Compound & Space group & Method & Result \\
\hline
monoclinic Cd2RuF8 & C2/m, monoclinic & DFT-r2SCAN & mean Bader charge (Cd) 1.55 e; mean Bader charge (Ru) 2.24 e; mean Bader charge (F) -0.67 e \\
hexagonal Ca3AlN3 & P6_3/m, hexagonal & DFT-r2SCAN & mean Bader charge (Ca) 1.45 e; mean Bader charge (Al) 2.25 e; mean Bader charge (N) -2.20 e \\
hexagonal Sc3RuAl3Si2 & P-62m, hexagonal & DFT-r2SCAN & mean Bader charge (Sc) 1.54 e; mean Bader charge (Ru) -3.98 e; mean Bader charge (Al) 1.45 e; mean Bader charge (Si) -2.49 e \\
rhombohedral Li6PoO6 & R-3m, rhombohedral & DFT-r2SCAN & mean Bader charge (Li) 0.89 e; mean Bader charge (Po) 2.98 e; mean Bader charge (O) -1.39 e \\
Ca3O2(AsO4) & Cmc21 & DFT-r2SCAN & mean Bader charge (Ca) 1.61 e; mean Bader charge (As) 2.77 e; mean Bader charge (O) -1.26 e \\
orthorhombic Sc6Pt5Ag & Immm, orthorhombic & DFT-r2SCAN & mean Bader charge (Sc) 1.66 e; mean Bader charge (Pt) -1.81 e; mean Bader charge (Ag) -0.93 e \\
triclinic Ba2Cu2GaF12 & P-1, triclinic & DFT-r2SCAN & mean Bader charge (Ba) 1.77 e; mean Bader charge (Cu) 1.60 e; mean Bader charge (Ga) 2.20 e; mean Bader charge (F) -0.75 e \\
orthorhombic Mg2Ni5Si4 & Fmmm, orthorhombic & DFT-r2SCAN & mean Bader charge (Mg) 1.65 e; mean Bader charge (Ni) -0.69 e; mean Bader charge (Si) 0.04 e \\